DFT results

According to optB88-vdW, CdZnTe₂ (space group R3m, rhombohedral) ((0001) biaxial strain, ε = -3%) (remark: without LO-TO splitting) has a highest-frequency Γ mode without LO–TO splitting of 181 cm-1. According to hybrid DFT (HSE06), TiNiCu₂ (space group F4̄3m, cubic) has a density of electronic states g(E) within roughly 0.2 eV on either side of the Fermi level of 0.628 states/eV per atom, an average v_F of 4.600 10⁵ m/s and an E − E(P4/nmm) of 85.88 meV atom⁻¹. According to DFT (r2SCAN), Mg₂AlSi₂ (space group Immm, orthorhombic) (+1.6% uniaxial strain parallel to [010]) has an a of 3.946 angstrom, a lattice constant b of 5.634 angstrom, a lattice constant c of 8.147 angstrom, a density of 2.416 g cm⁻³, a nearest-neighbor distance averaged over all atoms of 2.592 angstrom and a d_min(Al–first shell) of 2.567 angstrom. According to DFT-PBEsol, VSi2C3 (space group Cmc21) (Cmc21 order with 44% unlike pairs) has a total magnetic moment per atom of 0.1 Bohr magnetons per atom.